{"formula": "Sb4Se3", "sg": "#166", "xc": "r2SCAN+rVV10", "mean Bader charge (Sb) [e]": 0.51, "mean Bader charge (Se) [e]": -0.67}